Calculated properties

Ir(111) surface with a 1/4 ML (2×2) oxygen overlayer in fcc hollow sites, Cr atom (in C4CrO4; bonded to 4 C, and to 3 Ir of the surface) of reacted Cr(CO)6 (split into C4CrO4 (on Ir), CO2 (with O from the slab, with no bond to the surface) and CO (on Ir)), coverage 0.98 per nm² by PBEsol ΔSCF on r²SCAN+rVV10 geometries (remark: its lab check passed, but had no case like this; its calibration, in a metal, may not carry over; other products may be lower; less sure for a transition metal in a compound) → Cr 2p3/2 binding energy (referenced to the Fermi level, calibrated to one measured line) 574.07 eV